{"compound": "Hf7N8", "space_group": "P-1, no. 2", "system": "H_i", "method": "DFT (r2SCAN)", "binding energy (BE) of one additional H atom [eV]": -0.78, "V(host + one H atom) − V(host) [Å^3]": 1.5, "change in total cell magnetisation on addition of one hydrogen atom [Bohr magnetons]": 0.00}
{"compound": "Cd2SnGeP4", "space_group": "I-4, no. 82", "system": "H_i", "method": "DFT (r2SCAN)", "remark": "may include the filling of a band", "binding energy (BE) of one additional H atom [eV]": -1.42}
{"compound": "ZnTe", "space_group": "F-43m", "system": "interstitial H", "method": "r2SCAN+rVV10", "binding energy (BE) of one additional H atom [eV]": -1.95, "V(host + one H atom) − V(host) [Å^3]": 4.3, "change in total cell magnetisation on addition of one hydrogen atom [Bohr magnetons]": 0.00}
{"compound": "U2Pt2Sn", "space_group": "P4_2/mnm, no. 136", "system": "H_i", "method": "DFT (r2SCAN)", "binding energy (BE) of one additional H atom [eV]": -0.09, "V(host + one H atom) − V(host) [Å^3]": 6.0, "change in total cell magnetisation on addition of one hydrogen atom [Bohr magnetons]": -0.30}
{"compound": "Y2Pt", "space_group": "Pnma, no. 62", "system": "H_i", "method": "DFT (r2SCAN)", "binding energy (BE) of one additional H atom [eV]": 0.60, "V(host + one H atom) − V(host) [Å^3]": 0.7, "change in total cell magnetisation on addition of one hydrogen atom [Bohr magnetons]": 0.00}
{"compound": "Sc3Zr4Pd4", "space_group": "I4/mmm, no. 139", "system": "H_i", "method": "DFT (r2SCAN)", "binding energy (BE) of one additional H atom [eV]": 1.08, "V(host + one H atom) − V(host) [Å^3]": 2.1, "change in total cell magnetisation on addition of one hydrogen atom [Bohr magnetons]": -0.81}
{"compound": "LiNiIn2", "space_group": "Fm-3m", "system": "interstitial H", "method": "r2SCAN+rVV10", "binding energy (BE) of one additional H atom [eV]": -0.68, "V(host + one H atom) − V(host) [Å^3]": 5.3, "change in total cell magnetisation on addition of one hydrogen atom [Bohr magnetons]": 0.00}
{"compound": "SmCuAl3", "space_group": "P4/nmm, no. 129", "system": "H_i", "method": "DFT (r2SCAN)", "remark": "4f moments left out", "binding energy (BE) of one additional H atom [eV]": 0.79, "V(host + one H atom) − V(host) [Å^3]": -1.3, "change in total cell magnetisation on addition of one hydrogen atom [Bohr magnetons]": -0.93}
{"compound": "Lu2NiSn6", "space_group": "Cmmm, no. 65", "system": "H_i", "method": "DFT (r2SCAN)", "remark": "in a cell of 18 atoms", "binding energy (BE) of one additional H atom [eV]": -0.33, "V(host + one H atom) − V(host) [Å^3]": 3.6}
{"compound": "Tm2ZrNi2", "space_group": "P-1, no. 2", "system": "H_i", "method": "DFT (r2SCAN)", "remark": "4f moments left out", "binding energy (BE) of one additional H atom [eV]": 1.09, "V(host + one H atom) − V(host) [Å^3]": -1.4, "change in total cell magnetisation on addition of one hydrogen atom [Bohr magnetons]": 0.00}
{"compound": "Mn11Fe2Co25", "space_group": "P-1", "system": "interstitial H", "method": "DFT (r2SCAN)", "binding energy (BE) of one additional H atom [eV]": 0.04, "V(host + one H atom) − V(host) [Å^3]": 1.5, "change in total cell magnetisation on addition of one hydrogen atom [Bohr magnetons]": -0.72, "decrease in total magnetic moment on adding one H atom [Bohr magnetons]": 0.72}
{"compound": "Sc2Mg7", "space_group": "R3m, no. 160", "system": "H_i", "method": "DFT (r2SCAN)", "remark": "in a cell of 18 atoms", "binding energy (BE) of one additional H atom [eV]": 1.04, "V(host + one H atom) − V(host) [Å^3]": 0.6}
{"compound": "TiIrGa5", "space_group": "P4/mmm, no. 123", "system": "H_i", "method": "DFT (r2SCAN)", "binding energy (BE) of one additional H atom [eV]": -0.42, "V(host + one H atom) − V(host) [Å^3]": 11.8, "change in total cell magnetisation on addition of one hydrogen atom [Bohr magnetons]": 0.00}
{"compound": "LiSb2Te2", "space_group": "Cm", "system": "interstitial H", "method": "r2SCAN+rVV10", "remark": "may include the filling of a band", "binding energy (BE) of one additional H atom [eV]": -0.70}
{"compound": "rock-salt YN", "system": "H_i", "method": "DFT (r2SCAN)", "remark": "may include the filling of a band", "binding energy (BE) of one additional H atom [eV]": -0.67}
{"compound": "NiRhPt2", "space_group": "P4/mmm, no. 123", "system": "H_i", "method": "DFT (r2SCAN)", "binding energy (BE) of one additional H atom [eV]": -0.27, "V(host + one H atom) − V(host) [Å^3]": 2.7, "change in total cell magnetisation on addition of one hydrogen atom [Bohr magnetons]": -0.87, "decrease in total magnetic moment on adding one H atom [Bohr magnetons]": 0.87}
{"compound": "HoRh2P2", "space_group": "I4/mmm, no. 139", "system": "H_i", "method": "DFT (r2SCAN)", "remark": "4f moments left out", "binding energy (BE) of one additional H atom [eV]": -0.95, "V(host + one H atom) − V(host) [Å^3]": 3.2, "change in total cell magnetisation on addition of one hydrogen atom [Bohr magnetons]": 0.03}
{"compound": "MgSc7In8Te16", "space_group": "C2/m", "system": "interstitial H", "method": "r2SCAN+rVV10", "binding energy (BE) of one additional H atom [eV]": -1.10, "V(host + one H atom) − V(host) [Å^3]": -9.1, "change in total cell magnetisation on addition of one hydrogen atom [Bohr magnetons]": 0.00}
{"compound": "WSi", "space_group": "P4/nmm", "system": "interstitial H", "method": "DFT (r2SCAN)", "binding energy (BE) of one additional H atom [eV]": -0.62, "V(host + one H atom) − V(host) [Å^3]": 2.8, "change in total cell magnetisation on addition of one hydrogen atom [Bohr magnetons]": 0.00}
{"compound": "Lu2NiSb2", "space_group": "P-4m2", "system": "interstitial H", "method": "DFT (r2SCAN)", "binding energy (BE) of one additional H atom [eV]": -0.46, "V(host + one H atom) − V(host) [Å^3]": 0.4}
{"compound": "Tb4Y12As15Te", "space_group": "Im-3m, no. 229", "system": "H_i", "method": "r2SCAN+rVV10", "remark": "4f moments left out", "binding energy (BE) of one additional H atom [eV]": -0.82, "V(host + one H atom) − V(host) [Å^3]": 2.3, "change in total cell magnetisation on addition of one hydrogen atom [Bohr magnetons]": 0.00}
{"compound": "TiTaNbC3", "space_group": "Imm2, no. 44", "system": "H_i", "method": "DFT (r2SCAN)", "remark": "in a cell of 12 atoms", "binding energy (BE) of one additional H atom [eV]": -1.46, "V(host + one H atom) − V(host) [Å^3]": 3.2}
{"compound": "Sc2MnRh", "space_group": "Fm-3m", "system": "interstitial H", "method": "DFT (r2SCAN)", "remark": "in a cell of 16 atoms", "binding energy (BE) of one additional H atom [eV]": 0.37, "V(host + one H atom) − V(host) [Å^3]": 2.0}
{"compound": "LiSi2N3", "space_group": "Cmc2_1, no. 36", "system": "H_i", "method": "DFT (r2SCAN)", "binding energy (BE) of one additional H atom [eV]": -2.94, "V(host + one H atom) − V(host) [Å^3]": 2.6, "change in total cell magnetisation on addition of one hydrogen atom [Bohr magnetons]": 1}